Simulation summary

RbMo3Te3 (P63/m) by r2SCAN+rVV10 => stiffness matrix element C$_{11}$ 39.9 GPa, stiffness matrix element C$_{12}$ 16.9 GPa, stiffness matrix element C$_{13}$ 16.4 GPa, stiffness matrix element C$_{33}$ 183 GPa, stiffness matrix element C$_{44}$ 20.7 GPa
RhSbTe (Pca2$_{1}$) by r2SCAN => stiffness matrix element C$_{11}$ 236 GPa, stiffness matrix element C$_{12}$ 51.5 GPa, stiffness matrix element C$_{13}$ 52.0 GPa, stiffness matrix element C$_{22}$ 233 GPa, stiffness matrix element C$_{23}$ 50.5 GPa, stiffness matrix element C$_{33}$ 237 GPa
Cs$_{2}$Au$_{2}$Se$_{3}$ (C2/c) by r2SCAN+rVV10 => stiffness matrix element C$_{11}$ 29.6 GPa, stiffness matrix element C$_{12}$ 10.2 GPa, stiffness matrix element C$_{13}$ 11.3 GPa, stiffness matrix element C$_{22}$ 26.5 GPa, stiffness matrix element C$_{23}$ 17.0 GPa, stiffness matrix element C$_{33}$ 26.6 GPa
Cu$_{5}$Si$_{2}$S$_{7}$ (Cc) by r2SCAN => stiffness matrix element C$_{44}$ 30.3 GPa, stiffness matrix element C$_{55}$ 49.8 GPa, stiffness matrix element C$_{66}$ 31.1 GPa, stiffness matrix element C$_{15}$ 12.0 GPa, stiffness matrix element C$_{25}$ -6.0 GPa, stiffness matrix element C$_{35}$ 8.7 GPa